Computed values

Within DFT (r2SCAN), Mg15Ti16RuO48 (#146) is found to have a crystallographic density D_x of 4.05 g/cm3 and an E_coh per atom of 6.21 eV atom⁻¹.

Within r2SCAN+U, MnWO4 (P2/c) is found to have a crystallographic density D_x of 7.22 g/cm3 and a formation energy with respect to competing phases of -96 meV per atom. Experiment gives it a density of 7.12 g/cm³ (huebnerite).

GeSiO4 (C2221) was studied in DFT (PBEsol), where its crystallographic density D_x equals 3.13 g/cm3 and its formation energy with respect to competing phases equals 61 meV per atom.

Within OFR2, RuPt (#166) is found to have a crystallographic density D_x of 17.28 g/cm3 and a N(E_F) of 1.45 per eV per atom.